rhombohedral ordered AlP0.25As0.25Sb0.5 (R3m), Ge incorporated on the Al sublattice (GeAl) (next to 1 As and 3 P), 1 of 16 replaced by GGA-PBEsol -> substitution energy 1.42 eV
monoclinic GaSc4YN6 (P2/m), C incorporated on the N sublattice (CN) (site 4 of 4), 1 of 12 replaced by GGA-PBEsol -> substitution energy 4.07 eV
orthorhombic B2NP (Pmc21), Te incorporated on the P sublattice (TeP), 1 of 16 replaced by PET-MAD-S 1.6 (machine-learned potential) -> substitution energy 4.16 eV
rhombohedral ordered Al0.75Ga0.25Sb0.75As0.25 (R3m), Hg incorporated on the Ga sublattice (HgGa), 1 of 4 replaced by PET-MAD-S 1.6+D3(BJ) (machine-learned potential) -> substitution energy 0.96 eV
scheelite-type SrMoO4 (I41/a), Gd substituting for Sr, 1 in 4 by SCAN+rVV10 (remark: doubtful: it includes the strain energy of another functional's geometry) -> substitution energy 0.16 eV
HfTi5N5 (P-1), O substituting for N (site 1 of 3), 1 in 15 by HSE -> substitution energy -1.38 eV
orthorhombic Si7GeSn6 (Imm2), Mg incorporated on the Sn sublattice (MgSn) (site 6 of 6), 1 of 12 replaced by LAK (remark: doubtful: it includes the strain energy of another functional's geometry) -> substitution energy 1.45 eV
tetragonal perovskite barium titanium oxide, Sc incorporated on the Ti sublattice (ScTi), 1 of 8 replaced by GGA-PBEsol -> substitution energy 1.35 eV
Zr4Co7Ge6 (Im-3m), Ni substituting for Ge, 1 in 12 by GGA-PBEsol -> substitution energy 1.63 eV
Ti4NbAl11 (P4mm), Hf substituting for Nb, 1 in 4 by HSE (remark: doubtful: it includes the strain energy of another functional's geometry) -> substitution energy 0.38 eV
triclinic Sn2Si5Ge7 (P1), P incorporated on the Ge sublattice (PGe) (site 2 of 7), 1 of 14 replaced by LDA (remark: doubtful: it includes the strain energy of another functional's geometry) -> substitution energy 0.18 eV
zinc blende ZnS (F-43m), Sn incorporated on the Zn sublattice (SnZn), 1 of 16 replaced by TM (remark: doubtful: it includes the strain energy of another functional's geometry) -> substitution energy 2.10 eV
monoclinic Nb6C5 (C2/m), Ta substituting for Nb (site 1 of 2), 1 in 18 by r²SCAN -> substitution energy -0.08 eV
tetragonal TiSc2N3 (I4/mmm), B incorporated on the N sublattice (BN) (next to 5 Sc and 1 Ti), 1 of 15 replaced by LDA (remark: doubtful: it includes the strain energy of another functional's geometry) -> substitution energy 5.37 eV
rhombohedral B5P3AsSb (R3m), Si incorporated on the P sublattice (SiP) (site 3 of 3), 1 of 12 replaced by r²SCAN+D3(BJ)-ATM+SOC -> substitution energy 1.19 eV
Sb2Se2Te (R3m), Ir substituting for Sb (next to 6 Se), 1 in 14 by rVV10 -> substitution energy 0.77 eV